{"formula": "the reaction MoF6* → MoF5* + F* on Mo(321) precovered with 5.4 Si per nm²", "case": "1.11 nm² cell", "xc": "harmonic transition-state theory on optB88-vdW//rev-vdW-DF2", "remark": "the same calculation in rev-vdW-DF2 missed its lab check on clean surfaces' barriers; may be too fast, as any rise to the separated fragments isn't counted; further bonds break past the saddle", "log10 of the forward rate constant in s⁻¹ (200 °C)": 8.6, "log10 of the forward rate constant in s⁻¹ (300 °C)": 9.3, "log10 of the forward rate constant in s⁻¹ (400 °C)": 9.8, "log10 of the reaction probability per collision from the gas (300 °C)": 0.0}
{"formula": "the reaction Si2H6* → 2 SiH3* on Si-terminated Mo3Si(110) precovered with 5.9 I per nm²", "case": "1.35 nm² cell", "xc": "harmonic transition-state theory on rev-vdW-DF2", "remark": "this method missed its lab check on clean surfaces' barriers; it may split as it lands; the layer rearranges into a higher form than its reference, and a lower one may exist", "log10 of the forward rate constant in s⁻¹ (200 °C)": -7.4, "log10 of the forward rate constant in s⁻¹ (300 °C)": -4.3, "log10 of the forward rate constant in s⁻¹ (400 °C)": -2.1}
{"formula": "(CH3)3CNH2* → CH3C(CH2)(CH3)NH2* + H* on Ru(0001) precovered with 1.3 cod nm⁻²", "case": "1.59 nm² cell, cod: 1,5-cyclooctadiene", "xc": "harmonic transition-state theory on RPBE//rev-vdW-DF2", "remark": "may be too fast, as any rise to the separated fragments isn't counted", "log10 of the forward rate constant in s⁻¹ (200 °C)": 4.6, "log10 of the forward rate constant in s⁻¹ (300 °C)": 6.0, "log10 of the forward rate constant in s⁻¹ (400 °C)": 7.0}
{"formula": "H loss from adsorbed cyclopentadienyl to give cyclo[CCHCHCHCH]* and H* on Rh(100)", "xc": "harmonic transition-state theory on r2SCAN+rVV10//rev-vdW-DF2", "remark": "the same calculation in rev-vdW-DF2 missed its lab check on barriers", "log10 of the forward rate constant in s⁻¹ (200 °C)": 0.5, "log10 of the forward rate constant in s⁻¹ (300 °C)": 2.7, "log10 of the forward rate constant in s⁻¹ (400 °C)": 4.2, "log10 of the backward rate constant in s⁻¹ (300 °C, per site at unit coverages)": 8.3}
{"formula": "the reaction CHCHC* → CHC* + CH* on Si/Ti-terminated Ti5Si3(0001)", "xc": "harmonic transition-state theory on RPBE//rev-vdW-DF2", "remark": "the program warned about an electronic state", "log10 of the forward rate constant in s⁻¹ (200 °C)": -0.7, "log10 of the forward rate constant in s⁻¹ (300 °C)": 1.7, "log10 of the forward rate constant in s⁻¹ (400 °C)": 3.3, "log10 of the backward rate constant in s⁻¹ (300 °C, per site at unit coverages)": -6.2}
{"formula": "the reaction Al(CH3)(Cp)* → Al(Cp)* + CH3* on Al/Rh-terminated RhAl(110)", "xc": "harmonic transition-state theory on optB88-vdW//rev-vdW-DF2", "remark": "the same calculation in rev-vdW-DF2 missed its lab check on barriers; an adsorbate's ring lies on the surface, and has nearly left its metal", "log10 of the forward rate constant in s⁻¹ (200 °C)": 3.2, "log10 of the forward rate constant in s⁻¹ (300 °C)": 5.1, "log10 of the forward rate constant in s⁻¹ (400 °C)": 6.4}
{"formula": "Al(CH3CH(CH2)CH3)2(CH2CHCH2)(ads) → Al(CH3CH(CH2)CH3)2(ads) + CH2CHCH2(ads) on the Al-terminated Ni2Al3(10-11) surface", "xc": "harmonic transition-state theory on r2SCAN+rVV10//rev-vdW-DF2", "remark": "the same calculation in rev-vdW-DF2 missed its lab check on barriers", "log10 of the forward rate constant in s⁻¹ (200 °C)": 11.1, "log10 of the forward rate constant in s⁻¹ (300 °C)": 11.4, "log10 of the forward rate constant in s⁻¹ (400 °C)": 11.6, "log10 of the backward rate constant in s⁻¹ (300 °C, per site at unit coverages)": 6.4, "log10 of the reaction probability per collision from the gas (300 °C)": 0.0}
{"formula": "elementary step CH3OH* → CH3O* + H* on Cl-covered Ir(111) with 7.8 preadsorbed Cl atoms per nm²", "case": "supercell area of 1.03 nm²", "xc": "harmonic transition-state theory on optB88-vdW//rev-vdW-DF2", "remark": "the same calculation in rev-vdW-DF2 missed its lab check on clean surfaces' barriers; the layer rearranges into a higher form than its reference, and a lower one may exist; the search may have missed a lower arrangement of the layer", "log10 of the forward rate constant in s⁻¹ (200 °C)": -1.0, "log10 of the forward rate constant in s⁻¹ (300 °C)": 1.4, "log10 of the forward rate constant in s⁻¹ (400 °C)": 3.2, "log10 of the backward rate constant in s⁻¹ (300 °C, per site at unit coverages)": 8.5, "log10 of the reaction probability per collision from the gas (300 °C, if the layer doesn't block it)": -10.3}
{"formula": "surface step Pt(CH3)2(CO)2* + O* → Pt(CH3)2(CO)* + CO2* on the (111) face of platinum", "xc": "harmonic transition-state theory on r2SCAN+rVV10//rev-vdW-DF2", "remark": "the same calculation in rev-vdW-DF2 missed its lab check on barriers", "log10 of the forward rate constant in s⁻¹ (200 °C, per site at unit coverages)": 2.2, "log10 of the forward rate constant in s⁻¹ (300 °C, per site at unit coverages)": 4.1, "log10 of the forward rate constant in s⁻¹ (400 °C, per site at unit coverages)": 5.4, "log10 of the backward rate constant in s⁻¹ (300 °C, per site at unit coverages)": -0.2}
{"formula": "decomposition of Si3H8* into SiH3SiHSiH3* and H* over Si-terminated C54 TiSi2(111) with CH3CH(CH3)O preadsorbed at 4.4 × 10¹⁴ cm⁻²", "case": "supercell area of 1.36 nm²", "xc": "harmonic transition-state theory on RPBE//rev-vdW-DF2", "remark": "the surface itself rearranges; the layer rearranges into a lower form than its reference; an adsorbed state may be short-lived; it may split as it lands; the layer has a lower arrangement that the search missed; counts from the reactant's rearranged layer; the top may be too high, as its layer is in a higher form than the reactant's; the search may have missed a lower arrangement of the layer; the reactant is unbound in this method, so this means little", "log10 of the forward rate constant in s⁻¹ (200 °C)": -24.1, "log10 of the forward rate constant in s⁻¹ (300 °C)": -18.3, "log10 of the forward rate constant in s⁻¹ (400 °C)": -14.2}
{"formula": "the reaction CH3Cl* → CH3* + Cl* on Al-terminated D023-ZrAl3(110)", "xc": "harmonic transition-state theory on optB88-vdW//rev-vdW-DF2", "remark": "the same calculation in rev-vdW-DF2 missed its lab check on barriers", "log10 of the forward rate constant in s⁻¹ (200 °C)": 10.0, "log10 of the forward rate constant in s⁻¹ (300 °C)": 10.6, "log10 of the forward rate constant in s⁻¹ (400 °C)": 11.0, "log10 of the backward rate constant in s⁻¹ (300 °C, per site at unit coverages)": -7.6, "log10 of the reaction probability per collision from the gas (300 °C)": -0.8}
{"formula": "adsorbed HI reacting with adsorbed O to give adsorbed OH and adsorbed I on Si-terminated HfSi(210) (axes b < c < a)", "xc": "harmonic transition-state theory on r2SCAN+rVV10//rev-vdW-DF2", "remark": "the same calculation in rev-vdW-DF2 missed its lab check on barriers", "log10 of the forward rate constant in s⁻¹ (200 °C, per site at unit coverages)": 9.8, "log10 of the forward rate constant in s⁻¹ (300 °C, per site at unit coverages)": 10.3, "log10 of the forward rate constant in s⁻¹ (400 °C, per site at unit coverages)": 10.7, "log10 of the backward rate constant in s⁻¹ (300 °C, per site at unit coverages)": 4.9}
{"formula": "Al(C2H5)2Cl* dissociation to Al(C2H5)Cl* + C2H5* on NiAl(100)-Al", "xc": "harmonic transition-state theory on optB88-vdW//rev-vdW-DF2", "remark": "the same calculation in rev-vdW-DF2 missed its lab check on barriers", "log10 of the forward rate constant in s⁻¹ (200 °C)": 10.7, "log10 of the forward rate constant in s⁻¹ (300 °C)": 11.1, "log10 of the forward rate constant in s⁻¹ (400 °C)": 11.3, "log10 of the backward rate constant in s⁻¹ (300 °C, per site at unit coverages)": 5.6, "log10 of the reaction probability per collision from the gas (300 °C)": 0.0}
{"formula": "the reaction C2H2* → 2 CH* on Si-terminated ZrSi2(021) (axes c < a < b)", "xc": "harmonic transition-state theory on r2SCAN+rVV10//rev-vdW-DF2", "remark": "the same calculation in rev-vdW-DF2 missed its lab check on barriers", "log10 of the forward rate constant in s⁻¹ (200 °C)": -0.3, "log10 of the forward rate constant in s⁻¹ (300 °C)": 2.1, "log10 of the forward rate constant in s⁻¹ (400 °C)": 3.8, "log10 of the backward rate constant in s⁻¹ (300 °C, per site at unit coverages)": -5.0, "log10 of the reaction probability per collision from the gas (300 °C)": 0.0}
{"formula": "SiFI₂* → SiI₂* + F* on the Si-terminated Mo₅Si₃(110) surface", "xc": "harmonic transition-state theory on r2SCAN+rVV10//rev-vdW-DF2", "remark": "the same calculation in rev-vdW-DF2 missed its lab check on barriers", "log10 of the forward rate constant in s⁻¹ (200 °C)": 5.6, "log10 of the forward rate constant in s⁻¹ (300 °C)": 6.8, "log10 of the forward rate constant in s⁻¹ (400 °C)": 7.6, "log10 of the backward rate constant in s⁻¹ (300 °C, per site at unit coverages)": 5.6}
{"formula": "elementary step *Al(acac)Cl → *AlCl + *acac over Al/Ru-terminated RuAl(110)", "case": "acac: acetylacetonate", "xc": "harmonic transition-state theory on r2SCAN+rVV10//rev-vdW-DF2", "remark": "the same calculation in rev-vdW-DF2 missed its lab check on barriers; DFT didn't follow the whole path; the slab's lower magnetic state isn't used", "log10 of the forward rate constant in s⁻¹ (200 °C)": 4.6, "log10 of the forward rate constant in s⁻¹ (300 °C)": 6.2, "log10 of the forward rate constant in s⁻¹ (400 °C)": 7.4, "log10 of the backward rate constant in s⁻¹ (300 °C, per site at unit coverages)": 12.0}
{"formula": "surface reaction SiH3Cl* → SiH3* + Cl* over IrSi(011), Si-terminated, axes b < a < c, with a preadsorbed Si density of 7.6 per nm²", "case": "supercell area of 1.57 nm²", "xc": "harmonic transition-state theory on r2SCAN+rVV10//rev-vdW-DF2", "remark": "the same calculation in rev-vdW-DF2 missed its lab check on clean surfaces' barriers", "log10 of the forward rate constant in s⁻¹ (200 °C)": 5.9, "log10 of the forward rate constant in s⁻¹ (300 °C)": 6.9, "log10 of the forward rate constant in s⁻¹ (400 °C)": 7.7, "log10 of the reaction probability per collision from the gas (300 °C)": -4.8}
{"formula": "the reaction Ti(CH3)Cl3* + Al* → Ti(CH3)Cl2* + AlCl* on Al-terminated γ-TiAl(110) precovered with 17.5 Al per nm²", "case": "1.37 nm² cell", "xc": "harmonic transition-state theory on r2SCAN+rVV10//rev-vdW-DF2", "remark": "the same calculation in rev-vdW-DF2 missed its lab check on clean surfaces' barriers; the energy of spin polarization is rev-vdW-DF2's; only an estimate, as no saddle converged; the slab's lower magnetic state isn't used; may be too fast, as any rise to the separated fragments isn't counted", "log10 of the forward rate constant in s⁻¹ (200 °C, per site at unit coverages)": 13.0, "log10 of the forward rate constant in s⁻¹ (300 °C, per site at unit coverages)": 13.1, "log10 of the forward rate constant in s⁻¹ (400 °C, per site at unit coverages)": 13.1}
{"formula": "reaction SiH4* → SiH3* + H* on Si-terminated NbSi2(10-12) precovered with 7.8 CH3 per nm²", "case": "supercell area of 1.53 nm²", "xc": "harmonic transition-state theory on rev-vdW-DF2", "remark": "this method missed its lab check on clean surfaces' barriers; the surface itself rearranges; the layer rearranges into a higher form than its reference, and a lower one may exist; may include a further rebuilding of the surface", "log10 of the forward rate constant in s⁻¹ (200 °C)": 12.8, "log10 of the forward rate constant in s⁻¹ (300 °C)": 12.9, "log10 of the forward rate constant in s⁻¹ (400 °C)": 12.9, "log10 of the backward rate constant in s⁻¹ (300 °C, per site at unit coverages)": 7.9}
{"formula": "reaction Co(CO)3(NO)* → Co(CO)3* + NO* on Al/Co-terminated CoAl(110) precovered with 2.2 CH3CH(CH2)CH3 per nm²", "case": "supercell area of 0.91 nm²", "xc": "harmonic transition-state theory on optB88-vdW//rev-vdW-DF2", "remark": "the same calculation in rev-vdW-DF2 missed its lab check on clean surfaces' barriers; an adsorbed state may be short-lived; it may split as it lands; the layer rearranges into a higher form than its reference, and a lower one may exist; the barrier may be far too high, as the top wasn't joined to the reactant; no saddle, as the path falls straight to the products; may be too fast, as any rise to the separated fragments isn't counted", "log10 of the forward rate constant in s⁻¹ (200 °C)": 8.2, "log10 of the forward rate constant in s⁻¹ (300 °C)": 8.9, "log10 of the forward rate constant in s⁻¹ (400 °C)": 9.4}
{"formula": "dissociation of adsorbed WOCl4 into adsorbed WOCl3 and Cl on W-covered, Si-terminated tetragonal WSi2(112) (18.5 W nm⁻²)", "case": "supercell area of 1.24 nm²", "xc": "harmonic transition-state theory on rev-vdW-DF2", "remark": "this method missed its lab check on clean surfaces' barriers; an adsorbed state may be short-lived; it may split as it lands; the layer is metastable; may be too fast, as any rise to the separated fragments isn't counted; further bonds break past the saddle", "log10 of the forward rate constant in s⁻¹ (200 °C)": 11.5, "log10 of the forward rate constant in s⁻¹ (300 °C)": 11.7, "log10 of the forward rate constant in s⁻¹ (400 °C)": 11.9}
{"formula": "reaction Mo(N(CH3)2)* → Mo* + N(CH3)2* on Mo/Si-terminated tetragonal MoSi2(110)", "xc": "harmonic transition-state theory on optB88-vdW//rev-vdW-DF2", "remark": "the same calculation in rev-vdW-DF2 missed its lab check on barriers", "log10 of the forward rate constant in s⁻¹ (200 °C)": 1.8, "log10 of the forward rate constant in s⁻¹ (300 °C)": 3.6, "log10 of the forward rate constant in s⁻¹ (400 °C)": 4.9, "log10 of the backward rate constant in s⁻¹ (300 °C, per site at unit coverages)": 8.7}
{"formula": "reaction AlH2(iPr-amd)* → AlH(iPr-amd)* + H* on Al/Cu-terminated η2-CuAl(001) (axes b < c < a)", "case": "iPr-amd: N,N'-diisopropylacetamidinate", "xc": "harmonic transition-state theory on rev-vdW-DF2", "remark": "this method missed its lab check on barriers", "log10 of the forward rate constant in s⁻¹ (200 °C)": 3.6, "log10 of the forward rate constant in s⁻¹ (300 °C)": 5.4, "log10 of the forward rate constant in s⁻¹ (400 °C)": 6.6, "log10 of the backward rate constant in s⁻¹ (300 °C, per site at unit coverages)": 5.5, "log10 of the reaction probability per collision from the gas (300 °C)": 0.0}
{"formula": "elementary step SiH3CH3* → SiH2CH3* + H* on NiSi(111) (Ni/Si termination, Si precoverage 2.6 nm⁻²)", "case": "supercell area of 1.16 nm²", "xc": "harmonic transition-state theory on optB88-vdW//rev-vdW-DF2", "remark": "the same calculation in rev-vdW-DF2 missed its lab check on clean surfaces' barriers", "log10 of the forward rate constant in s⁻¹ (200 °C)": 7.4, "log10 of the forward rate constant in s⁻¹ (300 °C)": 8.0, "log10 of the forward rate constant in s⁻¹ (400 °C)": 8.4, "log10 of the backward rate constant in s⁻¹ (300 °C, per site at unit coverages)": 2.9, "log10 of the reaction probability per collision from the gas (300 °C)": -3.5}